Computed values

When MoNiAl₂ in Fm-3m (biaxially strained by +1% in the (001) plane) is calculated with hybrid DFT (HSE06), the calculated bandgap energy is 0.00 eV.